DFT results

Task: estimate the DFT (r2SCAN) result for a (001) thin film of NbB (niobium boride) (roughly 8 Å in thickness, outermost Nb sites occupied by Ta).
Answer: calculated electronic band gap 0.00 eV

Q: What does DFT-PBEsol give for a (110)-oriented surface of Fe-W compound FeW₃ in Fm3̄m (t_film = 6.5 Å)?
A: The average nearest-neighbor distance ⟨dNN⟩ is 2.601 Å, the height difference between the highest and lowest nuclei in the film is 4.287 Å and the shortest interatomic contact is 2.570 Å.

Q: What does DFT-PBE give for the (101) surface of L10 NiCu in P4/mmm (10.0 Å film)?
A: The E_vac − EF is 4.99 eV.

Task: estimate the DFT (LDA) result for a (100)-oriented surface of ordered InSe₀.₅S₀.₅ in Pmn2₁ (t_film = 6.1 Å).
Answer: ionization potential (IP) 5.64 eV

Task: estimate the DFT (LDA) result for a (001)-oriented surface of B1 ZrN (t_film = 6.8 Å).
Answer: mean density of states in a window of roughly ±0.2 eV centred on EF 0.300 states/eV per atom

Q: What does DFT-PBEsol give for a (100)-oriented surface of TiVO₄ (titanium vanadium oxide) in Cmmm (t_film = 9.7 Å)?
A: The magnetic moment is 0.17 Bohr magnetons per atom.

Task: estimate the DFT-PBEsol result for a neutral Li interstitial in GeSi2N4 in Cc (28-atom cell).
Answer: max. displacement of host atoms 0.226 Å

Q: What does DFT-PBEsol give for a (110)-oriented surface of ordered Sc₀.₅Al₀.₅N in P4/mmm (t_film = 8.6 Å)?
A: The ionization potential (IP) is 3.67 eV.

Task: estimate the DFT-PBE result for TiV2MoO10 in P4 (remark: doubtful).
Answer: cell length c 4.345 Å

Task: estimate the PBE+rVV10L result for a (110)-oriented surface of Li-Au-Ga compound Li₂AuGa in F4̄3m (t_film = 6.5 Å) (remark: doubtful: it includes the strain energy of another functional's geometry).
Answer: surface formation energy 1.02 J/m2

Task: estimate the DFT-PBEsol result for an aluminum substitutional on zinc (site 2 of 3) in 6H-ZnS in P6₃mc (site fraction 1/18).
Answer: energy of substitution 1.14 eV

Task: estimate the AM05 result for CaAgP (calcium silver phosphide) in P6̄2m.
Answer: ΔHf -0.78 eV per atom